Computed values

| Formula | Space group | System | Theory | Remark | ¹⁷O A_iso [MHz] | Axial component of the ¹⁷O hyperfine tensor, (A∥ − A_iso)/2 [MHz] |
|---|---|---|---|---|---|---|
| α-quartz SiO2 | P3221 | interstitial H next to interstitial H, charge -1, spin 1/2, about C2 symmetry, nucleus: O with 2 Si at 1.61 Å, 3.07 Å from the atom with the most spin, mean of 2 alike | r2SCAN on HSE06 geometries | this charge is never the stable one; in a test radical the isotropic part was over 25% off the all-electron value | -1.52 | -0.69 |